DFT results

Formula & Case & Functional & Remark & Result \\
\hline
nickel cluster containing 4 atoms, supported on copper(111) & lowest-energy 3D or upright configuration & r2SCAN+rVV10 & - & shortest Ni-Ni bond length in the cluster 2.27 Å; minimum distance to surface Cu atoms 2.40 Å; net Bader charge of the cluster 0.18 e; total Hirshfeld spin moment of the cluster 3.7 μ_B; metal–support adhesion energy of the whole cluster, with the free cluster held in its adsorbed shape (positive if bound) 7.01 eV \\
nickel cluster containing 5 atoms, supported on cobalt(0001) & lowest-energy structure lying parallel to the surface & RPBE & - & shortest Ni-Ni bond length in the cluster 2.44 Å; minimum distance to surface Co atoms 2.36 Å; net Bader charge of the cluster -0.25 e; total Hirshfeld spin moment of the cluster 4.4 μ_B; metal–support adhesion energy of the whole cluster, with the free cluster held in its adsorbed shape (positive if bound) 9.12 eV \\
a 6-atom Ni cluster on monolayer MoS2 & lowest flat-lying form & r2SCAN+rVV10 & - & shortest Ni-Ni bond length in the cluster 2.99 Å; minimum distance to surface S atoms 2.07 Å; net Bader charge of the cluster 2.03 e; total Hirshfeld spin moment of the cluster 0.0 μ_B; metal–support adhesion energy of the whole cluster, with the free cluster held in its adsorbed shape (positive if bound) 13.57 eV \\
Ni_3 on monolayer h-BN & lowest-energy 3D or upright configuration & r2SCAN+rVV10 & - & shortest Ni-Ni bond length in the cluster 2.23 Å; minimum distance to surface N atoms 1.97 Å; net Bader charge of the cluster 0.22 e; total Hirshfeld spin moment of the cluster 2.1 μ_B; metal–support adhesion energy of the whole cluster, with the free cluster held in its adsorbed shape (positive if bound) 1.92 eV \\
Ni_3 supported on hydroxylated α-Al$_2$O$_3$ (0001) with 15.3 bridging OH/nm² & lowest-energy 3D or upright configuration & r2SCAN+rVV10 & - & shortest Ni-Ni bond length in the cluster 2.18 Å; minimum distance to surface O atoms 2.02 Å; net Bader charge of the cluster 0.02 e; total Hirshfeld spin moment of the cluster 2.1 μ_B; metal–support adhesion energy of the whole cluster, with the free cluster held in its adsorbed shape (positive if bound) 2.12 eV \\
a 6-atom Ni cluster on bare monoclinic HfO2(-111) & lowest flat-lying form & r2SCAN+rVV10 & the flat form isn't level & shortest Ni-Ni bond length in the cluster 2.29 Å; minimum distance to surface O atoms 1.90 Å; net Bader charge of the cluster 0.34 e; total Hirshfeld spin moment of the cluster 5.9 μ_B; metal–support adhesion energy of the whole cluster, with the free cluster held in its adsorbed shape (positive if bound) 7.26 eV \\
a 5-atom Ni cluster on Ru(0001) & lowest heaped or upright form & r2SCAN+rVV10 & the program warned about an electronic state & shortest Ni-Ni bond length in the cluster 2.31 Å; minimum distance to surface Ru atoms 2.39 Å; net Bader charge of the cluster 0.24 e; total Hirshfeld spin moment of the cluster 4.6 μ_B; metal–support adhesion energy of the whole cluster, with the free cluster held in its adsorbed shape (positive if bound) 10.31 eV \\
nickel cluster containing 6 atoms, supported on tungsten(110) & lowest-energy 3D or upright configuration & r2SCAN+rVV10 & - & shortest Ni-Ni bond length in the cluster 2.27 Å; minimum distance to surface W atoms 2.35 Å; net Bader charge of the cluster -1.67 e; total Hirshfeld spin moment of the cluster 1.0 μ_B; metal–support adhesion energy of the whole cluster, with the free cluster held in its adsorbed shape (positive if bound) 16.57 eV \\